pristine Ru(0001), reaction HfCp2Cl2 → C10H9Cl2Hf* + H* (by C-H scission; HfCp2Cl2 = dichlorobis(cyclopentadienyl)hafnium) at a full inhibitor layer of (dimethylamino)trimethylsilane (bound by SiMe3(NMe2) → SiC5H14N* + ½ H2; 1.9 per nm²), 1.57 nm² cell, gas at 10 Pa; transition-state theory on r2SCAN+rVV10 (remark: not checked against measurements; an unconfirmed saddle; the inhibitors move aside, over an unknown barrier; with estimated vibrations); log10 of the pre-exponential factor for the reaction from the adsorbed state in s⁻¹ at 250 °C 12.2; common logarithm of the forward reaction rate coefficient (per second, from the adsorbed state) at 250 °C 12.4; lg(k_rev/s⁻¹), T = 250 °C 6.1; log10 of the reactive sticking probability at 250 °C -0.9